Simulation summary

Within ωB97M-V//ωB97X-D3(BJ), gaseous WO (name: tungsten monoxide) (remark: not checked against measurements; a ground state's spin is unsure) is found to have a VIE of 8.09 eV and an IE_ad of 8.07 eV. Within HSE06, Sb atom adsorbed on the surface of a freestanding 1T-SnS₂ monolayer (remark: depends on the cell's size; such values missed their lab check) is found to have a (+1/0) defect level above the top of the valence band of 2.04 eV, a donor ionization energy (+1/0) of 0.49 eV and a vacuum-aligned ε(+1/0) of -5.40 eV. gaseous Fe(OH)⁻ (quintet, anion of: hydroxoiron) was studied in ωB97X-D3(BJ), where its Hirshfeld partial charge on iron equals -0.58 e, its Hirshfeld charge of the hydroxo ligand equals -0.42 e, its Hirshfeld spin population on the Fe atom equals 3.88 and its Hirshfeld spin population on the hydroxo ligand equals 0.12. An O atom (bonded to 3 In and 1 Zn; 2.93 Å from the defect) at an O vacancy (charge 0; the missing O was bonded to 1 In, 1 Ga and 1 Zn; nearest metals Ga at 1.6 Å, In at 2.4 Å, Zn at 2.5 Å, Zn at 2.8 Å and In at 3.0 Å) in amorphous InGaZnO4 (cooled at 270 K/ps) was studied in HSE06 on r2SCAN geometries (remark: such values missed their lab check; a learned potential made the glass; it may ionize in a larger cell), where its ¹⁷O quadrupole coupling C_Q (eQV_zz/h) equals 1.65 MHz. Within CCSD(T)//ωB97X-D3(BJ), gaseous ZnEt(nPr) (name: ethyl(propyl)zinc) is found to have a VIE of 8.65 eV. the reaction Co(tmeda)* → Co* + tmeda* on Si-terminated CoSi2(111) (tmeda: tetramethylethylenediamine) was studied in harmonic transition-state theory on r2SCAN+rVV10//rev-vdW-DF2 (remark: the same calculation in rev-vdW-DF2 missed its lab check on barriers), where its decadic logarithm of the forward rate coefficient in s⁻¹ at 200 °C equals 8.1, its decadic logarithm of the forward rate coefficient in s⁻¹ at 300 °C equals 9.0, its decadic logarithm of the forward rate coefficient in s⁻¹ at 400 °C equals 9.6 and its log10 of the site-normalized backward rate constant in s⁻¹ at unit coverages, 300 °C equals 8.6. Within scalar-relativistic Hartree-Fock, a two-atom system of uncharged Mg and Pt in free space (lowest-energy electronic solution found, vs. two non-interacting atoms) (remark: not checked against measurements) is found to have a V(r = 0.25 Å) of 8850.5 eV, a V(r = 0.3 Å) of 5657.3 eV, a V(r = 0.35 Å) of 3803.1 eV, a V(r = 0.4 Å) of 2658.7 eV, a V(r = 0.45 Å) of 1901.2 eV and a V(r = 0.5 Å) of 1380.1 eV. Within rev-vdW-DF2, the dissociation step NO(a) → N(a) + O(a) on the C49-TiSi₂(021) slab terminated by Si (bulk cell a < c < b) (remark: this method missed its lab check; the surface itself rearranges) is found to have an activation energy (Ea) relative to the adsorbed reactant state of 0.06 eV.